Calculated properties

B3LYP-D4/C-PCM gives the fourth transition state in the aqueous cleavage of the Si-N bond of SiF2-NH in the ring SiF2NH(SiH2NH)3 (a cluster model of silicon nitride) by water (helped by H3PO4) (3 further explicit waters, etchant at 1 mol/L, associative path; at this point: H transfer) a r(Si–N_leaving) of 1.948 Å and an imaginary frequency magnitude of 226 1/cm.
B3LYP-D4/C-PCM gives the first transition state in the aqueous cleavage of the Si-N bond of Si(OSiH3)2(NH2)-NHSiH3 (a cluster model of silicon oxynitride) by HF2⁻ with NH4⁺ (3 further explicit waters, etchant at 1 mol/L, its parts already together, associative path; at this point: Si-F forms) a r(Si–N_leaving) of 1.690 Å, an imaginary frequency magnitude of 88 1/cm, an internuclear distance of the nascent Si–F bond of 2.418 Å and a bond angle between the attacking and departing groups of 79 °.
B3LYP-D4/C-PCM gives the third transition state in the aqueous cleavage of the Si-N bond of SiF3-N(SiH3)2 (a cluster model of silicon nitride) by acetic acid (3 further explicit waters, etchant at 1 mol/L, associative path; at this point: 2 H transfers) a r(Si–N_leaving) of 1.815 Å and an imaginary frequency magnitude of 979 1/cm.
B3LYP-D4/C-PCM gives the third intermediate in the aqueous cleavage of the Si-N bond of Si(NH2)3-N(SiH3)2 (a cluster model of silicon nitride) by H2O2 (keeping its O-O bond) (3 further explicit waters, etchant at 1 mol/L, associative path; at this point: adduct) a r(Si–N_leaving) of 1.834 Å.
B3LYP-D4/C-PCM gives the third intermediate in the aqueous cleavage of the Si-N bond of SiF3-N(SiH3)2 (a cluster model of silicon nitride) by F⁻ (2 further explicit waters, etchant at 1 mol/L, associative path; at this point: adduct) a r(Si–N_leaving) of 2.068 Å, a new Si–O bond length of 1.742 Å and a bond angle between the newly attached and departing groups of 88 °.
B3LYP-D4/C-PCM gives the first intermediate in the aqueous cleavage of the Si-N bond of Si(NHSiH3)(NH2)2-NH2 (a cluster model of silicon nitride) by HF with H3PO4 (3 further explicit waters, etchant at 1 mol/L, its parts already together, associative path; at this point: adduct) a r(Si–N_leaving) of 1.981 Å, a new Si–O bond length of 1.686 Å and a bond angle between the newly attached and departing groups of 89 °.
B3LYP-D4/C-PCM predicts that intermediate 3 for the HF2⁻-mediated scission of the Si–N bond in Si(NH2)2(OH)–NHSiH3 (model cluster for SiNₓ) in water (4 further explicit waters, etchant at 1 mol/L, associative path; at this point: adduct) has a r(Si–N_leaving) of 2.098 Å, a new Si–F bond length of 1.704 Å and a bond angle between the newly attached and departing groups of 178 °.
B3LYP-D4/C-PCM predicts that the second intermediate in the aqueous cleavage of the Si-N bond of SiCl(OH)2-NHSiH3 (a cluster model of nitride with leftover Cl) by HF with H3PO4 (3 further explicit waters, etchant at 1 mol/L, its parts already together, associative path; at this point: adduct) has a r(Si–N_leaving) of 1.842 Å.
B3LYP-D4/C-PCM predicts that the first intermediate of Si-N bond cleavage by OH⁻ in the silicon nitride cluster model SiF3-NHSiH3 in aqueous solution (6 further explicit waters, etchant at 1 mol/L, associative path; at this point: adduct) has a r(Si–N_leaving) of 1.742 Å, a new Si–O bond length of 1.667 Å and a bond angle between the newly attached and departing groups of 125 °.
B3LYP-D4/C-PCM gives the third intermediate in the aqueous cleavage of the Si-N bond of Si(NHSiH3)(NH2)2-NHSiH3 (a cluster model of silicon nitride) by HF2⁻ with NH4⁺ (3 further explicit waters, etchant at 1 mol/L, its parts already together, associative path; at this point: adduct) a r(Si–N_leaving) of 1.821 Å.
ωB97X-D3(BJ) predicts that the gas-phase protolysis SiHCl3 + (CH3)3CNH2 → SiHCl2NHC(CH3)3 + HCl has a newly formed Si–N bond distance in product 1 of 1.69 Å, a first-product Mayer bond order for the newly created Si–N bond of 1.25, a Hirshfeld stockholder charge on the first product's silicon atom of 0.37 e, a r(H–Cl) for the bond formed in the second product of 1.28 Å and a BO_Mayer(H–Cl) of the new bond in product 2 of 0.99.
B3LYP-D4/C-PCM predicts that the second transition state of water-phase Si-N scission in the silicon nitride model Si(NH2)(OH)2-N(SiH3)2 by a HF/H3PO4 etchant (3 further explicit waters, etchant at 1 mol/L, its parts already together, associative path; at this point: H transfer) has a r(Si–N_leaving) of 1.872 Å and an imaginary frequency magnitude of 773 1/cm.
B3LYP-D4/C-PCM gives the fourth transition state in the aqueous cleavage of the Si-N bond of Si(CH3)(NH2)2-NHSiH3 (a cluster model of SiCN) by HF2⁻ with NH4⁺ (3 further explicit waters, etchant at 1 mol/L, its parts already together, associative path; at this point: H transfer) a r(Si–N_leaving) of 1.915 Å and an imaginary frequency magnitude of 976 1/cm.
B3LYP-D4/C-PCM gives the first intermediate in the aqueous cleavage of the Si-N bond of Si(NHSiH3)(OH)2-NHSiH3 (a cluster model of silicon nitride) by F⁻ with NH4⁺ (3 further explicit waters, etchant at 1 mol/L, its parts already together, associative path; at this point: adduct) a r(Si–N_leaving) of 1.737 Å, a new Si–F bond length of 1.830 Å and a bond angle between the newly attached and departing groups of 87 °.
B3LYP-D4/C-PCM gives the first intermediate in the aqueous acid hydrolysis of the Si-N bond of Si(NH2)2(OH)-NHSiH3 (a cluster model of silicon nitride) with H3O⁺ (6 further explicit waters, etchant at 1 mol/L, associative path; at this point: adduct) a r(Si–N_leaving) of 1.728 Å.
B3LYP-D4/C-PCM predicts that the first TS of aqueous water attack cleaving the Si-N bond of the silicon nitride model cluster Si(NH2)3-NH2 (no further explicit waters, etchant at 1 mol/L, associative path; at this point: Si-O forms and H transfer) has a r(Si–N_leaving) of 1.864 Å, an imaginary frequency magnitude of 212 1/cm, an internuclear distance of the nascent Si–O bond of 2.479 Å and a bond angle between the attacking and departing groups of 71 °.